{"formula": "Pt1 Sn2(010) slab", "sg": "P2₁/c, #14", "case": "13.1 Å film", "xc": "r²SCAN", "vacuum work function [eV]": 4.23}
{"formula": "Cr8 V1(100) slab", "sg": "I4/mmm, #139", "case": "17.0 Å film", "xc": "r²SCAN", "remark": "doubtful: a missing or small moment may come from starting with too little spin, or none", "vacuum work function [eV]": 4.33}
{"formula": "La1 Mg1 Si2(110) slab", "sg": "I4₁/amd, #141", "case": "7.6 Å film", "xc": "vdW-DF", "vacuum work function [eV]": 3.31}
{"formula": "ScZr2Zn6", "case": "(10-10) film, about 13 Å thick ({11-20} on the underlying hexagonal axes)", "xc": "LDA", "vacuum work function [eV]": 4.63}
{"formula": "NiAuSn2", "sg": "Pmmn", "case": "(100) surface, 7.7 Å film", "xc": "HSE03", "vacuum work function [eV]": 4.42}
{"formula": "Ag3 Ge1 Si2 Y3(101̄0) slab", "sg": "P6̄2m, #189", "case": "12.1 Å film", "xc": "r²SCAN", "vacuum work function [eV]": 2.81}
{"formula": "Ti3IrCo2", "sg": "P-3m1", "case": "(10-10) surface, 7.3 Å film", "xc": "r²SCAN", "remark": "doubtful", "vacuum work function [eV]": 3.93}
{"formula": "In2 Sb1 Ti5(100) slab", "sg": "I4/mmm, #139", "case": "8.3 Å film", "xc": "WC", "vacuum work function [eV]": 3.78}
{"formula": "Y6SiTe3S2", "sg": "C2/m", "case": "(100) surface, 10.0 Å film", "xc": "rev-vdW-DF2", "vacuum work function [eV]": 2.90}
{"formula": "Hf4 N4 Nb1(001) slab", "sg": "I4/m, #87", "case": "4.5 Å film", "xc": "r²SCAN", "vacuum work function [eV]": 2.82}
{"formula": "Ga2 Ni4 Sr1 Y2(001) slab", "sg": "C2/m, #12", "case": "7.8 Å film", "xc": "r²SCAN+rVV10", "vacuum work function [eV]": 3.18}
{"formula": "Ni5Al3", "sg": "Pbam", "case": "(100) surface, 4.9 Å film", "xc": "HSE06", "vacuum work function [eV]": 4.43}
{"formula": "monoclinic Pt₃Si(010) slab", "case": "7.8 Å film", "xc": "GGA-PBEsol", "vacuum work function [eV]": 5.24}
{"formula": "Au1 Ni3 Zn2(101) slab", "sg": "P4/mmm, #123", "case": "8.0 Å film", "xc": "GGA-PBEsol", "vacuum work function [eV]": 4.45}
{"formula": "Pd2 Te1(001) slab", "sg": "I4/mmm, #139", "case": "4.1 Å film", "xc": "vdW-DF3-opt2", "vacuum work function [eV]": 4.60}
{"formula": "Ir6 Nb7(101̄1) slab", "sg": "R3̄m, #166", "case": "8.9 Å film", "xc": "r²SCAN", "vacuum work function [eV]": 4.44}